Calculations on a C atom (bonded to 2 F and 2 C; one of 4 alike) of intact adsorbed octafluorocyclobutane on clean (101)-oriented anatase-type TiO₂ surface (coverage 0.86 per nm²) with r2SCAN+rVV10 yield a smallest bond length d(C–F) of 1.33 Å, a largest bond length d(C–F) of 1.34 Å, a C-C bond distance of 1.57 Å and a Δz above the uppermost heavy atom of the adsorbate-free surface of 2.9 Å.